DFT results

We ran LAK on r²SCAN geometries on an O atom (bonded to 1 In, 1 Ga and 1 Zn; to 2 In, 1 Ga and 1 Zn without the defect; 3.46 Å from the defect) at an O vacancy (charge +2; the missing O was bonded to 3 In and 1 Ga; nearest metals In at 2.4 Å, In at 2.4 Å, In at 2.5 Å, Ga at 2.6 Å and Ga at 2.6 Å) in amorphous In-Ga-Zn oxide (In:Ga:Zn = 2:3:1) (remark: such values missed their lab check; a learned potential made the glass; includes a lasting rearrangement of the glass) and found that its nuclear quadrupole coupling constant C_Q of ¹⁷O is -4.47 MHz. We ran HSE06 on r²SCAN geometries on a Zn atom (bonded to 3 O and 1 H; to 4 O without the defect; 1.72 Å from the defect) at an O vacancy with one H 3.2 Å away (charge -1; as H on metal; the missing O was bonded to 1 In, 1 Ga and 1 Zn; the metals nearest to the vacant site are In at 1.7 Å, In at 2.0 Å, In at 2.3 Å, Zn at 2.3 Å and Zn at 3.7 Å) in amorphous In-Ga-Zn oxide (In:Ga:Zn = 5:1:6) (remark: such values missed their lab check; a learned potential made the glass; the structure isn't a minimum in HSE06; metals trap two of the electrons, and in HSE06 such forms are almost never as stable as charge +1) and found that its C_Q(⁶⁷Zn) is 34.0 MHz. When a Cr dopant on a Ti site in antiferrodistortive SrTiO₃ (net spin 1 μB at charge +1 and 2 μB at charge 0) is calculated with HSE06 hybrid DFT (remark: depends on the cell's size; may include a distortion of the host itself), the (0/+1) donor level above the valence band is 0.91 eV and the (0/+1) donor level below the conduction band is 2.44 eV. When a La dopant on a Hf site paired with a Ta dopant on a Hf site in HfZrO₄ (Pc) (polar orthorhombic phase, Hf and Zr in alternate (001) planes, charge +1, spin 1/2, about C1 symmetry, nucleus: O with 1 O at 2.08 Å, 1 Hf at 2.10 Å, 1 Zr at 2.10 Å and 1 La at 2.32 Å, with the most spin) is calculated with HSE06 hybrid DFT (remark: a lower, rearranged state exists), the l = 1 component of the spin population in the atom's PAW sphere is 0.454 electrons. When the surface reaction SiH₃Cl_ad → SiH₃_ad + Cl_ad on Si-terminated Mo₃Si(110) in the presence of 17.0 coadsorbed O per nm² (1.35 nm² cell) is calculated with optB88-vdW//rev-vdW-DF2 (remark: the same calculation in rev-vdW-DF2 missed its lab check on clean surfaces' barriers; the surface itself rearranges; the layer rearranges into a lower form than its reference; it may split as it lands; the layer has a lower arrangement that the search missed; the barrier may be too high, as the path starts above the reactants' lowest state; counts from the reactant's rearranged layer; the top may be too high, as its layer is in a higher form than the reactant's; the search may have missed a lower arrangement of the layer; may include a further rebuilding of the surface), the transition-state energy relative to the adsorbed reactant is 2.89 eV. When the etch step (*N)2(*NH)Si(OCH3) + HF(g) → (*N)2(*NH)SiF + CH3OH(g) (HF replacing OCH3) on β-Si₃N₄(0001) slab capped with 6.0 NH₂/nm² and 6.0 NH/nm² (1.50 nm² cell) is calculated with rev-vdW-DF2//r²SCAN+rVV10 (remark: not checked against measurements), the binding energy of the reactant to the surface (negative if bound) is -0.81 eV. We ran r2SCAN meta-GGA on Zn migration by the vacancy mechanism in AuAl2 (Fm-3m) (on Al's site, paired with a vacancy of Al) and found that its QTAIM charge of Zn in the ground-state configuration is 0.42 e, its local magnetic moment on Zn in the most stable configuration is 0 μ_B, its defect-induced volume change upon relaxation, lowest-energy state is -2.5 Å³, its shortest Zn–Au interatomic distance in the most stable configuration is 2.62 Å and its shortest Zn–Al interatomic distance in the most stable configuration is 2.94 Å. When a C6H8 (1,3-cyclohexadiene) adlayer on Rh(100) (1.16 nm² cell, chd: 1,3-cyclohexadiene) is calculated with rev-vdW-DF2 (remark: not checked against measurements; at best metastable in rev-vdW-DF2; a forced packing, past saturation), the average E_ads at 5.2 adsorbates/nm², negative for exothermic adsorption is -0.29 eV. We ran rev-vdW-DF2 on an ordered monolayer of the phosphonic acid C7H9O3P (R-PO(OH)2 → RPO3H* + ½ H2, R = benzyl) on bare Ni(111) substrate (3.21 molecules per nm², 1 per cell) and found that its average number of bonds anchoring the adsorbate to the surface is 2 per molecule and its mean bond length between adsorbate O and surface Ni is 1.99 Å. When the band of the antisymmetric N-C stretch of CH bonded to two C and N (mixed with the rock of CH3 bonded to C; one mode per cell) at the reacting site after the step SiH3(NiPr2) → SiH3* + NiPr2* on adsorbate-free Ru(0001) (1.0 nm² cell) is calculated with DFT (PBEsol) (remark: such values missed their lab check in r2SCAN+rVV10; the product may have lower forms), the harmonic frequency ω is 944 cm⁻¹. When the reaction O-Si(SiCl3)Cl2* + N2H4 → O-Si(SiCl3)Cl(NHNH2)* + HCl (co-reactant's ligand exchange; following O-H* + Si2Cl6 → O-Si(SiCl3)Cl2* + HCl; the grafted Si is bonded to one O of the surface; SiCl3 = trichlorosilyl) on α-cristobalite SiO₂(101) slab with 4.9 single Si–OH groups per square nanometer of surface (1.63 nm² cell) is calculated with r²SCAN+rVV10 (remark: the saddle covers only part of the step; so low a frequency is only rough), the lower bound on the imaginary frequency of the transition state is 60 cm⁻¹. When the recoil ejection of ZnCl from the surface of wurtzite ZnO (101̄0) slab, initially bare and then modified by exchanging O for 2 Cl (4.5 per nm²) (kick along the outward normal to the group ZnCl as a whole with ligands that it shared with its neighbours, which has 1 Zn-O, 2 Zn-Cl and 1 Cl-Zn bonds to the surface and whose Zn lies 1.23 Å below the highest atom, 1.34 nm² cell at 0 K) is calculated with r2SCAN meta-GGA, the zinc–oxygen bond length to the surface before the kick is 1.94 Å, the mean Zn–Cl anchoring bond length, pre-kick is 2.35 Å, the chlorine–zinc bond length to the surface before the kick is 2.36 Å, the Zn-Cl bond length within the group before the kick is 2.21 Å, the Σq_Bader of the group before the kick is 0.60 e and the initial Bader charge of the Zn recoil atom is 1.19 e. When P on N's site next to a vacancy of N in wurtzite GaN (P63mc) (charge +1, C1 symmetry, local vibrational mode: the highest of 3, in a phonon gap) is calculated with r2SCAN meta-GGA (remark: its lab check passed, but had no case like this), the harmonic frequency ω is 476 cm⁻¹. We ran ωB97M-V//r²SCAN+rVV10 on the reaction SiH2Br2(g) → SiH2Br* + Br* (dissociative adsorption) at neighbouring atoms of two dimers in one row (bare Si and bare Si) on otherwise H-passivated Si(001)-2×1 surface (2.36 nm² cell) (remark: not checked against measurements) and found that its binding energy before reaction (negative if bound) is -0.73 eV and its overall reaction energy, from the separated reactants to the product is -3.00 eV. When a Be dopant on an Al site paired with a Sc dopant on an Al site in 2H-AlN (charge +1, spin 1, about C1 symmetry, nucleus: Sc with 4 N at 2.02 to 2.14 Å, part of the defect, 3.77 Å from the atom with the most spin) is calculated with r²SCAN on HSE06 geometries, the spin density integrated over the atom's Voronoi cell is 0.059 electrons. We ran HSE06 on r²SCAN geometries on H-doped cubic SrTiO₃ (Pm-3m) with 4.17% of the O sites substituted (2.1×10²¹ cm⁻³) (periodic array of neutral dopants, at the undoped r2SCAN lattice, no spin-orbit coupling) (remark: this method missed its lab check) and found that its calculated doping-induced band gap change between the host-like band edges is 0.221 eV.